{"formula": "YNi2In", "sg": "R-3m", "xc": "r2SCAN", "unit-cell edge length a [Å]": 4.399, "c lattice constant [Å]": 12.85, "density [g/cm³]": 7.431, "⟨dNN⟩ [Å]": 2.620, "shortest nearest-neighbor distance [Å]": 2.597}
{"formula": "cubic BaNbO3", "case": "Ge_Nb center, 12.5% Ge", "xc": "OFR2", "N(E) within ~0.4 eV of EF [states/eV per atom]": 0.276}
{"formula": "Au2GaSn2", "sg": "Cmc21", "case": "(010) surface, 6.5 Å film", "xc": "r2SCAN", "⟨dNN⟩ [Å]": 2.710, "geometric slab thickness excluding atomic radii [Å]": 4.960, "shortest nearest-neighbor distance [Å]": 2.600}
{"formula": "Zr2V3W", "sg": "R-3m", "case": "neutral V-on-W antisite, 24-atom cell, from the pure elements", "xc": "r2SCAN-L", "remark": "doubtful: it includes the strain energy of another functional's geometry", "energy of formation [eV]": 0.47}
{"formula": "In3Al3P2As4", "sg": "C222", "xc": "HSE06", "theoretical largest gap near EF [eV]": 1.908, "theoretical highest occupied to lowest unoccupied eigenvalue gap [eV]": 1.908}
{"formula": "B2 CoAl", "sg": "Pm-3m", "case": "Ge substituting for Al, 1 in 16", "xc": "PBEsol", "N(E) within ~0.4 eV of EF [states/eV per atom]": 0.569}
{"formula": "(100) Cd2HgS2Te surface", "sg": "No. 119", "case": "4.3 Å film", "xc": "LDA", "ionization potential (IP) [eV]": 5.53}
{"formula": "Co3Ag2Cu2", "sg": "I4mm", "case": "(100) surface, 4.0 Å film", "xc": "PBEsol", "N(E) within ~0.2 eV of EF [states/eV per atom]": 0.893, "spin polarisation in the vicinity of the Fermi level [%]": -59.69, "maximum atom-resolved spin moment [Bohr magnetons]": 1.917}
{"formula": "Sc2InAl2N5", "sg": "Imm2", "case": "neutral N vacancy (next to 4 Al and 2 Sc), 50-atom cell", "xc": "r2SCAN", "mean radial shift ⟨Δr⟩ of the defect's first neighbours (negative if inward) [Å]": 0.081, "largest host-atom relaxation distance [Å]": 0.115}
{"formula": "ZrRu3C", "sg": "No. 221", "case": "Mo_Zr center, 1 in 8", "xc": "r2SCAN", "ΔE_sub [eV]": 3.08}
{"formula": "2H-YCuO2", "sg": "No. 194", "case": "Co_Cu center, 1 in 8", "xc": "PBEsol", "remark": "doubtful", "theoretical largest gap near EF [eV]": 0.912, "lab value": "undoped YCuO2 (phase not stated): optical gap 3.5 eV"}
{"formula": "Mg3La3PdIn2", "case": "slab model of the (10-10) surface, about 13 Å thick (on the ordered crystal's own axes), with Sn for the outermost In", "xc": "HSE06", "work function [eV]": 2.98}
{"formula": "(10-10) Y4Zn3Al surface", "sg": "No. 166", "case": "7.2 Å film", "xc": "HSEsol", "work function [eV]": 3.35}
{"formula": "HfZrS2Se2", "sg": "No. 12", "xc": "rVV10", "hole effective mass (harmonic mean over directions) [m_e]": 0.567}
{"formula": "Co2Ni3", "sg": "No. 12", "xc": "PBEsol+SOC", "N(E) within ~0.4 eV of EF [states/eV per atom]": 1.220, "maximum atom-resolved spin moment [Bohr magnetons]": 1.688, "magnitude of the largest atomic orbital magnetic moment [Bohr magnetons]": 0.073}
{"formula": "Sr2Au3CuGa4", "sg": "No. 21", "case": "V_Au[0] center (4-fold site), 30-atom cell", "xc": "HSE06", "N(E) within ~0.4 eV of EF [states/eV per atom]": 0.375}
{"formula": "(100) FrTl2Cl3 surface", "sg": "No. 139", "case": "4.7 Å film", "xc": "r2SCAN", "ionization potential (IP) [eV]": 5.65}
{"formula": "(001) PdIn4 surface", "sg": "No. 125", "case": "11.6 Å film", "xc": "LDA", "remark": "doubtful: it includes the strain energy of another functional's geometry", "surface energy σ [J/m^2]": 0.56}
{"formula": "Ti2ZnSb3", "sg": "No. 115", "case": "V_Ti[0] center, 24-atom cell", "xc": "r2SCAN", "mean radial shift ⟨Δr⟩ of the defect's first neighbours (negative if inward) [Å]": 0.026, "largest host-atom relaxation distance [Å]": 0.188}
{"formula": "(001) Cs2HgBr surface", "sg": "No. 63", "case": "7.7 Å film", "xc": "PET-MAD-S 1.6 (machine-learned potential)", "surface energy σ [J/m^2]": 0.21}
{"formula": "Ca3Cd4", "sg": "No. 71", "xc": "r2SCAN", "ΔEf [eV per atom]": -0.34}
{"formula": "(001) La4YSe5 surface", "sg": "No. 87", "case": "11.9 Å film", "xc": "HSE06", "theoretical electronic band gap [eV]": 0.00}
{"formula": "(110) HfZr3Au2 surface", "sg": "No. 99", "case": "4.6 Å film", "xc": "r2SCAN", "work function [eV]": 4.01}
{"formula": "TaPd2", "sg": "Immm", "case": "Ag substituting for Ta, 1 in 9", "xc": "r2SCAN", "ΔE_sub [eV]": 1.38}
{"formula": "Mg2Pt9Sn", "sg": "No. 123", "xc": "HSE06", "N(E) within ~0.4 eV of EF [states/eV per atom]": 0.542}
{"formula": "chalcopyrite ZnGeP2", "sg": "I-42d", "case": "Nb substituting for Ge, 1 in 8", "xc": "optPBE-vdW", "remark": "doubtful: it includes the strain energy of another functional's geometry", "ΔE_sub [eV]": 0.55}
{"formula": "Sn3SiGe", "sg": "No. 74", "xc": "SOGGA", "N(E) within ~0.4 eV of EF [states/eV per atom]": 0.134, "alloy formation enthalpy from the Imma parent compounds Sn3Si2 and Sn3Ge2 [meV/atom]": 3.926}
{"formula": "chalcopyrite cadmium germanium arsenide", "xc": "r2SCAN", "atomic volume [Å³ per atom]": 25.3}
{"formula": "(100) strontium peroxide surface", "sg": "No. 63", "case": "12.9 Å film", "xc": "PBEsol", "ionization potential (IP) [eV]": 4.06}
{"formula": "(010) In4GaAs3Sb2 surface", "sg": "No. 8", "case": "4.4 Å film", "xc": "N12-SX", "ionization potential (IP) [eV]": 5.16}
{"formula": "BaRh2F12", "sg": "No. 2", "case": "atomically thin sheet, 1 layer", "xc": "r2SCAN", "ionization potential (IP) [eV]": 8.87}
{"formula": "MnFe3", "sg": "P63/mmc", "case": "(0001) surface, 9.7 Å film", "xc": "PBEsol", "remark": "doubtful", "surface energy σ [J/m^2]": 3.18}